Computed values

We ran r2SCAN+rVV10 on the band of the bend of SH bonded to Hf (mixed with the torsion of OH bonded to Si; one mode per cell) at the reacting site after the step O-HfBr3* + H2S → O-HfBr2(SH)* + HBr (earlier: HfBr4 binds at O-H and loses Br as HBr) on hydroxylated (101) face of α-cristobalite SiO2 with 4.9 OH nm⁻² present as single silanols (lateral cell size 1.6 nm²) (remark: the product may have lower forms) and found that its relative contribution of the named vibration to the band is 69 %.
When the band of the bend of CH bonded to two C and Ru (mixed with the C-C stretch of CH bonded to two C and Ru; the highest in wavenumber of 7 such; 2 modes per cell) at the reacting site after the step Ru(chd)(CO)3 → Ru(chd)(CO)2* + CO (chd = 1,3-cyclohexadiene) on NH2/NH-terminated β-Si3N4(0001) (6.0 NH2 nm⁻², 6.0 NH nm⁻²) (lateral cell size 1.5 nm²) is calculated with r2SCAN+rVV10 (remark: the product may have lower forms), the relative contribution of the named vibration to the band is 46 %.